First-principles data

| Compound | Symmetry | Case | Method | Remark | Result |
|---|---|---|---|---|---|
| splitting of SiF<sub>2</sub>CH<sub>3</sub>* into CH<sub>3</sub>* + SiF<sub>2</sub>* on the mixed silicon/titanium-terminated Ti<sub>5</sub>Si<sub>3</sub>(0001) surface | - | - | r2SCAN+rVV10//rev-vdW-DF2 | not checked against measurements; run without spin, with rev-vdW-DF2's change with spin added; the program warned about an electronic state | surface reaction energy ΔE, each adsorbate in its own cell -0.29 eV |
| C interface diffusion at the Cu(111) ∥ α-Al<sub>2</sub>O<sub>3</sub>(0001) CSL interface (Al-terminated) | - | lattices matched 13:4 by surface cells, in-plane rotation 13.9°, Al<sub>2</sub>O<sub>3</sub> lattice strained to fit by -4.2% and -4.2% | DFT-PBEsol | the same calculation in r2SCAN missed its lab check; an idealized interface; the cell's two interfaces act on each other across the thin layer | energy difference between substitutional C and the most stable state of C there 0.18 eV; ΔE(C_i) relative to the most stable C state there 0.00 eV |
| MgO(100) (bare) | - | band of the antisymmetric deformation of CH3 bonded to Si (mixed with the antisymmetric deformation of CH3 bonded to N; 3 modes per cell) at the reacting site after the step SiMe3(NMe2) → SiMe3* + NMe2*, cell area 1.4 nm² | rev-vdW-DF2 | not checked against measurements; the product may have lower forms | out-of-plane IR intensity per cell 4.6 km/mol |
| reaction of H<sub>3</sub>PO<sub>4</sub> with Ge(OH)<sub>3</sub>–OGe(OH)<sub>3</sub> (model compound for GeO<sub>2</sub>) that cleaves the Ge–O linkage in aqueous solution | - | 6 additional explicit water molecules, 1 M etchant, associative pathway, not the lowest path found | ωB97M-V/C-PCM//B3LYP-D4 | this method missed its lab check; rough, as a constrained structure stands in for a saddle | overall free-energy barrier ΔG‡ (25 °C, largest climb from the reactants or any earlier minimum) 66.6 kJ/mol |
| interstitial C near the interface between nitrided SiO<sub>2</sub> and the (11-20) face of 4H-SiC | - | 2.3 Å into the 4H-SiC from interface 2, bonded to 1 C + 1 N + 1 Si at charge +2, bonded to 4 Si at charge -1, Fermi level at the VBM of 4H-SiC, against graphite | DFT-r2SCAN | one site in one model; the defect moves or rebonds away from this site; not checked against measurements | formation energy, charge state +1 3.50 eV; formation energy, charge state 0 4.30 eV |
| the reactant complex of the gas-phase protolysis WOF4 + (CH3)3CNH2 → WO((CH3)3CNH)F3 + HF | - | singlet | PBE0-D3(BJ)//ωB97X-D3(BJ) | not checked against measurements | H − H(separated reactants) at 298 K -113.9 kJ/mol |
| bare W(110) | - | surface W atom (bonded to H and 10 W, and to 2 C of the adsorbate; 0.1 Å above the adsorbate-free surface's top heavy atom) beside intact adsorbed tricarbonyl(1,3-cyclohexadiene)ruthenium, coverage 0.88 per nm² | r2SCAN on r2SCAN+rVV10 geometries | partly dissociated, with a bond stretched by over 18% | initial-state Bader charge of W (no core hole) 0.21 e; Bader charge of W with the core hole (hole charge included) -0.37 e |
| dissociation of adsorbed CH<sub>3</sub>OH to adsorbed CH<sub>3</sub>O and H on Ru(0001) with 2.5 preadsorbed acetylacetonate ligands per nm² | - | 1.59 nm² cell, acac: acetylacetonate | harmonic transition-state theory on r2SCAN+rVV10//rev-vdW-DF2 | the same calculation in rev-vdW-DF2 missed its lab check on clean surfaces' barriers | log10(k<sub>f</sub>/s⁻¹) at 200 °C 7.3; log10(k<sub>f</sub>/s⁻¹) at 300 °C 8.5; log10(k<sub>f</sub>/s⁻¹) at 400 °C 9.3; log₁₀(k_−1/s⁻¹), reverse step, per site with θ = 1 for each reacting adsorbate, T = 300 °C 3.8 |
| Cu | Fm-3m | adsorbed atomic B on the (111) surface, unreconstructed, with the A step (close-packed, with a square microfacet), on the vicinal (557) surface with terraces 12.4 Å wide, one B per 7.6 Å of step, with B in the terrace's middle, in an hcp hollow, bonded to 3 Cu of the terrace | RPBE on rescaled PBEsol geometries | not checked against measurements | energy relative to the most stable terrace site 0.02 eV |
| the reaction Al(C2H5)(Cp)* → Al(C2H5)* + (Cp)* on Al-terminated D023-ZrAl3(110) | - | - | harmonic transition-state theory on r2SCAN+rVV10//rev-vdW-DF2 | the same calculation in rev-vdW-DF2 missed its lab check on barriers; no saddle, as the path falls straight to the products | log10(k<sub>f</sub>/s⁻¹) at 200 °C 13.0; log10(k<sub>f</sub>/s⁻¹) at 300 °C 13.1; log10(k<sub>f</sub>/s⁻¹) at 400 °C 13.1; log₁₀(k_−1/s⁻¹), reverse step, per site with θ = 1 for each reacting adsorbate, T = 300 °C 9.5 |
| clean wz-ZnO(10-10) surface | - | ordered monolayer of the carboxylic acid C12H24O3 (R-COOH → RCOO* + H*, R = 11-hydroxyundecyl, H* on a surface anion), molecular coverage 3.98 nm⁻², 2 per periodic cell | rev-vdW-DF2 | not checked against measurements | grafting energy per molecule from the vapour onto the ungrafted surface (favourable when negative) -2.91 eV; energy change per unit area on reaction of the gas with the uncoated surface (negative if energy is released) -11.6 eV/nm² |
| ordered In<sub>0.25</sub>Al<sub>0.75</sub>As | P-43m | Li-on-In substitution (Li<sub>In</sub>), ordered phase of the alloy | DFT-r2SCAN | - | nearest-neighbor Li-As distance (charge state -1) 2.46 Å; Li dopant offset from the lattice site at q = -1 0.03 Å; nearest-neighbor Li-As distance (charge state -2) 2.46 Å; Li dopant offset from the lattice site at q = -2 0.01 Å |
| pristine (001) facet of C54-type TiSi<sub>2</sub> | - | F atom (bonded to Ti of the surface; one of 3 alike) of reacted hexafluorobutadiene (split into C4F3 (on Si and Ti) and 3 × F (on Ti)), adsorbed at an areal density of 0.64/nm² | RPBE ΔSCF on r2SCAN+rVV10 geometries | not checked against measurements; the thin slab distorts; the surface is metastable, as it has a lower form; other products may be lower | ΔE<sub>B</sub>(F 1s) + Φ(adsorbate-free surface), relative to the average over 6 F bonded to C in gaseous C<sub>4</sub>F<sub>6</sub> -7.06 eV |
| α-stannous oxide | - | complex formed by a K-on-Sn substitution and a H interstitial defect (K<sub>Sn</sub>–H<sub>i</sub>), charge 0, C1 but nearly Cs symmetry, local vibrational mode: the 3rd highest of 3, a bend or wag of H across its bond to O | DFT-r2SCAN | the structure may be metastable in r2SCAN | harmonic frequency shift on replacing the defect's hydrogen with deuterium -208.1 cm⁻¹; ratio of harmonic wavenumbers before and after replacing the H atom in the defect with deuterium 1.361; harmonic isotopic shift on replacing ¹⁶O with ¹⁸O at a site 0.98 Å from the defect's H -1.4 cm⁻¹ |
| clean Ta(110) | - | reaction Co(C5H5)(CO)* → Co(C5H5)* + CO* (further dissociation; following CoCp(CO)2 → Co(C5H5)(CO)* + CO*; the grafted Co is bonded to four Ta of the surface), 1.23 nm² surface cell | r2SCAN+rVV10 | not checked against measurements; a structure isn't fully relaxed; the saddle may be that of another motion | activation barrier 0.90 eV; reverse barrier height E<sub>b</sub>,rev 1.03 eV |
| first transition state in the aqueous cleavage of the Si-O bond of Si(OH)3-OB(OH)2 (a cluster model of borosilicate glass) by H2PO4⁻ | - | 3 further explicit waters, etchant at 1 mol/L, associative path; at this point: Si-O forms | ωB97M-V/SMD//B3LYP-D4 | - | WBI of the Si–O bond to the leaving group 0.60; IAO charge on the central Si atom 1.90 e; IAO-derived partial atomic charge on the O being displaced -0.88 e; bond order (Wiberg) of the nascent Si–O bond 0.24 |
| supported Pd_5 cluster on bare β-phase Si<sub>3</sub>N<sub>4</sub>(0001) | - | unreacted with the surface | rev-vdW-DF2 | the same calculation in r2SCAN+rVV10 missed its lab check; the surface is metastable, as it has a lower form | energy of the non-flat (heaped or upright) geometry referenced to the flat-lying geometry 1.82 eV |
| aqueous Si-O scission with the HF/H<sub>3</sub>O⁺ pair as the etchant (SiH<sub>2</sub>(GeH<sub>3</sub>)-OH cluster for SiGe) | - | with 3 extra water molecules treated explicitly, 1 mol L⁻¹ preassembled etchant, via an associative pathway | ωB97M-V/SMD//B3LYP-D4 | this method missed its lab check | overall free-energy barrier ΔG‡ (25 °C, largest climb from the reactants or any earlier minimum) 45.9 kJ/mol; log10 of the Eyring rate constant per bond (s⁻¹) at 25 °C and 1 M preassociated etchant 4.7 |
| V_O with 2 added H near the a-La<sub>2</sub>O<sub>3</sub>/a-HfO<sub>2</sub> interface | - | a-HfO<sub>2</sub> side of interface 1, d = 0.5 Å | DFT-HSE06 | one site in one model; the passivant doesn't stay bonded at the defect; its depth differs with its charge | integrated spin density in charge state +3 1 μ_B; largest Hirshfeld atomic magnetic moment, on Hf, in charge state +3 0.32 μ_B |
| ordered Mg<sub>0.25</sub>Zn<sub>0.75</sub>Se | P-43m | Hf-on-Mg substitution (Hf<sub>Mg</sub>), ordered phase of the alloy | DFT-HSE06 | spin-orbit coupling matters here, and is left out; less sure for a partly filled d or f shell; the host's gap may be too narrow | (+/2+) level relative to the valence band maximum 1.89 eV; (+/2+) level's depth below the conduction band minimum 0.75 eV |
| Al,Ti-codoped polar orthorhombic (Pca2_1) Hf<sub>0.5</sub>Zr<sub>0.5</sub>O<sub>2</sub> with Al on 6.25% and Ti on 3.12% of the cation sites and compensating vacancies on 1.56% of the O sites | - | fully relaxed (zero stress), one Zr<sub>15</sub>Hf<sub>14</sub>Al<sub>2</sub>TiO<sub>63</sub> SQS realization, single ferroelectric domain, Voigt axes 1 ∥ long lattice vector and 3 ∥ P counted from fluorite | DFT-HSE06 | not checked against measurements | piezoelectric tensor component e<sub>33</sub> -1.49 C m⁻²; piezoelectric tensor component e<sub>31</sub> -2.42 C m⁻²; piezoelectric tensor component e<sub>32</sub> -1.74 C m⁻²; piezoelectric tensor component e<sub>15</sub> -0.35 C m⁻²; piezoelectric tensor component e<sub>24</sub> 0.84 C m⁻² |
| SiHBr<sub>2</sub>* dissociation to SiBr<sub>2</sub>* and H* on Mo/Si-terminated t-MoSi<sub>2</sub>(110) | - | - | RPBE//rev-vdW-DF2 | - | E<sub>a</sub> from the adsorbed reactant 0.69 eV |
| reaction Zr(CH3O)(MeCp)2* → Zr(CH3O)(MeCp)* + (MeCp)* on Si-terminated ZrSi2(021) (axes c < a < b) | - | - | r2SCAN+rVV10//rev-vdW-DF2 | this method puts whole depositions too far uphill | surface reaction energy ΔE, each adsorbate in its own cell -0.62 eV |
| single O<sub>2</sub> molecule + free-standing graphene with an O-substituted divacancy (4 rim atoms replaced by O) | - | TS geometry for crossing the membrane | HSE06-D3(BJ) on r2SCAN+rVV10 geometries | - | net spin magnetic moment μ<sub>s</sub> 2 μ_B |
| gaseous Ga(SiCl3)Cl2 | - | name: dichloro(trichlorosilyl)gallium | binary-encounter-Bethe (BEB) theory on G0W0 levels//ωB97X-D3(BJ) | not checked against measurements | electron-impact TICS at 100 eV 20.8 Å²; electron-impact TICS at 200 eV 16.3 Å²; electron-impact TICS at 500 eV 9.58 Å²; electron-impact TICS at 1000 eV 5.85 Å² |
| amorphous In-Zn oxide (In:Zn = 1:2) | - | O atom (bonded to 1 In and 3 Zn; 3.67 Å from the defect) at interstitial H (charge +1; as a hydroxyl; nearest metals Zn at 2.4 Å, Zn at 2.5 Å, Zn at 2.5 Å, In at 2.6 Å and Zn at 2.6 Å) | DFT-r2SCAN | not checked against measurements; a learned potential made the glass; without the cell's charged background, about 0.2 eV higher per unit of positive charge; with the core hole its sign may differ | initial-state O 1s binding energy relative to the average for oxygen in the defect-free film -0.10 eV; initial-state oxygen 1s core-electron binding energy minus that of the same atom without the defect 0.12 eV |
| Ge_i in a-Si:H ([H] = 10 at.%) | - | charge q = +2, E<sub>F</sub> − E<sub>VBM</sub> = E<sub>g</sub>/2, mean of the per-cell minimum-energy sites | HSE06 on r2SCAN geometries | not checked against measurements; a learned potential made the glass; charge or spin leaves the guest in some cells | incorporation energy relative to an isolated Ge atom -3.02 eV |
| Ag-doped ferromagnetic Ni(111) (one Ni site substituted, 2.0 Å below the surface) | - | - | RPBE on rescaled rev-vdW-DF2 geometries | the same calculation in rev-vdW-DF2 missed its lab check on pure metals | Ag-on-Ni substitutional formation energy E<sub>form</sub> with chemical potentials from the elemental solids (Ni ferromagnetic) 1.19 eV; segregation energy relative to the equivalent site 4.0 Å below the surface (negative if this site is favored) 0.01 eV |
| bulk CaF2 | Fm-3m | etch reaction CaF2(s) + H2(g) → CaHF(g) + HF(g) | r2SCAN+rVV10 | - | overall reaction energy, normalized per atom removed 6.90 eV |
| Si(100)-(2×1):H,OH with one of each on every dimer and all OH along the same edge of the row | - | Br atom (bonded to Ti; one of 4 alike) of intact adsorbed TiBr4, adsorbed at an areal density of 0.85/nm² | r2SCAN on r2SCAN+rVV10 geometries | the surface is metastable, as it has a lower form; less sure, as electrons probably drifted into a level that the hole pulls down | Bader charge of Br with the core hole (hole charge included) 0.12 e; adsorbate Bader electron gain in the core-hole state (overstates charge transfer) 0.22 |
| Ge-doped ZnO (P63mc, 2.08% of Zn sites substituted, 8.8×10²⁰ cm⁻³) | - | periodic dopant array, charge state q = 0, cell fixed to the undoped r2SCAN lattice, local symmetry 3m, no SOC | HSE06 on r2SCAN geometries | this method missed its lab check | electron optical mass 0.479 m0; bare free-carrier plasmon energy 2.25 eV |
| reactant complex of the gas-phase reaction MoH2Cp2 + SiCl(OSiH3)3 → MoHCp2Cl + SiH(OSiH3)3 | - | singlet; second reactant: a molecular model of a chloride; surface modeled: silica | ωB97X-D3(BJ) | - | relative entropy at 298 K and 1 bar (vs. separated reactants) -191.5 J/(mol K); Hirshfeld fragment charge (first reactant) 0.06 e |